Calculated properties

1. In0.93Si0.07O1.53 glass: r2SCAN+rVV10 (remark: a learned potential made the glass) density 6.576 g/cm³, Young's modulus 109 GPa, mean coordination of the cations 5.52, mean bond length 2.132 Å, formation energy -1.88 eV/atom
2. Te0.52Se0.32Ge0.16 glass: r2SCAN with HSE06's shift (remark: a learned potential made the glass) refractive index at 1550 nm 3.836
3. Nb0.92Al0.08O2.42 glass: r2SCAN+rVV10 (remark: a learned potential made the glass) mean coordination of the cations 5.39, mean bond length 1.942 Å, formation energy -2.85 eV/atom
4. amorphous Si26Te74 oxide: r²SCAN (remark: a learned potential made the glass) static dielectric constant 14.7
5. amorphous As27Ge7Te54.1Se11.9: r2SCAN+D3 (remark: a learned potential made the glass) formation energy 0.0679 eV/atom
6. Si0.74Ba0.26O1.74 glass: r²SCAN (remark: a learned potential made the glass) static dielectric constant 6.95
7. Al0.38Si0.33La0.29O1.67 glass: HSE (remark: a learned potential made the glass) calculated gap with tail states 5.64 eV
8. As0.5Se0.42Ge0.08 glass: r²SCAN (remark: a learned potential made the glass) static dielectric constant 11.9
9. glassy Ge–As–Te–Se (18 at.% Ge, 15 at.% As, 44.9 at.% Te and 22.1 at.% Se): a learned potential density 4.908 g/cm³, number density 29.84 atoms/nm³, mean coordination 2.572
10. aluminum silicon oxynitride glass (Si/(Al+Si) = 0.34, N/(N+O) = 0.16): r2SCAN+rVV10 (remark: a learned potential made the glass) density 2.937 g/cm³, Young's modulus 146 GPa, mean coordination of the cations 4.32, mean bond length 1.775 Å, formation energy -2.76 eV/atom
11. amorphous Hf48Zr31Al21 oxynitride with 7% N: r2SCAN+rVV10 (remark: a learned potential made the glass) density 7.238 g/cm³, Young's modulus 138 GPa, mean coordination of the cations 6.02, mean bond length 2.070 Å, formation energy -3.45 eV/atom
12. amorphous Al50Mg40Si10 oxide: r2SCAN with HSE06's shift (remark: a learned potential made the glass) calculated Tauc gap 5.18 eV, refractive index at 633 nm 1.648